DFT results

compound & symmetry & theory & remark & result \\
\hline
Ca3Pt2Si4 & C2/m & r2SCAN meta-GGA & - & ε′(633 nm) 1.0; imaginary permittivity ε″ at 633 nm 13 \\
Y2Ni3Cu4 & Fmmm & r2SCAN meta-GGA & - & bare plasma frequency ω$_{pl}$ 3.49 eV; r.m.s. Fermi speed 3.22 ×10⁵ m/s; ρλ 14.0 ×10⁻¹⁶ Ω m²; min. plasma freq. 3.02 eV; highest plasma frequency ω$_p$ in any direction 3.80 eV; ρλ product along the best axis 11.9 ×10⁻¹⁶ Ω m² \\
BaSiP2 & I-42d & r2SCAN+rVV10 & - & E$_{hull}$ 38 meV/atom; E$_{coh}$ per atom 4.39 eV/atom; calculated density 3.87 g/cm3 \\
Ag(NH$_3$)I & P2$_1$/m & r2SCAN+rVV10 & - & V/N 15 Å³ per atom \\
ZnNiTiO$_4$ & P4$_1$22 & r2SCAN+U & - & valence-band separation E$_{v1}$ − E$_{v2}$ within the VBM spin channel 0.00 eV \\
Sc$_3$Ni$_6$Zn$_2$ & Im$\bar{3}$m & r2SCAN meta-GGA & metallic, and in good metals electrons carry most of the heat & K/G 1.97; longitudinal sound velocity v$_L$ 5.63 km/s; transverse sound velocity 3.10 km/s; Debye-averaged speed of sound 3.45 km/s; Debye temperature θ$_D$ 425 K; minimum lattice thermal conductivity κ$_{min}$ 1.1 W m-1 K-1 \\
Co$_2$NiPdN & P4/mmm & r2SCAN meta-GGA & - & Co-site V$_{zz}$ 4.31 ×10²¹ V/m²; (V$_{xx}$ − V$_{yy}$)/V$_{zz}$ at the Co site 0.55; absolute value of eQV_zz/h at the cobalt nucleus 43.7 MHz; highest pure quadrupole resonance frequency of cobalt 9.07 MHz; Ni-site V$_{zz}$ 1.32 ×10²¹ V/m²; (V$_{xx}$ − V$_{yy}$)/V$_{zz}$ at the Ni site 0.00 \\
Hf$_2$V$_3$W & R$\bar{3}$m & r2SCAN meta-GGA & - & magnetic polarization J 0.035 T; spin polarization at the Fermi level -4 % \\
V$_2$Ni$_3$Ru & Cmmm & r2SCAN meta-GGA & - & (ρλ)_max (worst transport axis) 18.2 ×10⁻¹⁶ Ω m² \\
Ag$_2$CuTeS$_4$ & I$\bar{4}$ & r2SCAN meta-GGA & - & Cu-site V$_{zz}$ -2.41 ×10²¹ V/m²; (V$_{xx}$ − V$_{yy}$)/V$_{zz}$ at the Cu site 0.00; absolute value of eQV_zz/h at the copper nucleus 12.8 MHz; highest pure quadrupole resonance frequency of copper 6.42 MHz; Te-site V$_{zz}$ 2.76 ×10²¹ V/m²; (V$_{xx}$ − V$_{yy}$)/V$_{zz}$ at the Te site 0.00 \\
SrAg2GeSe2S2 & C2 & HSE06 hybrid DFT & - & theoretical min. direct gap 1.23 eV; theoretical E$_g$^SOC 1.07 eV \\
Zn3Ga2Al & P63/mmc & r2SCAN meta-GGA & - & Ga-site V$_{zz}$ -0.04 ×10²¹ V/m²; (V$_{xx}$ − V$_{yy}$)/V$_{zz}$ at the Ga site 0.00; absolute value of eQV_zz/h at the gallium nucleus 0.173 MHz; highest pure quadrupole resonance frequency of gallium 0.087 MHz; Al-site V$_{zz}$ 0.73 ×10²¹ V/m²; (V$_{xx}$ − V$_{yy}$)/V$_{zz}$ at the Al site 0.00 \\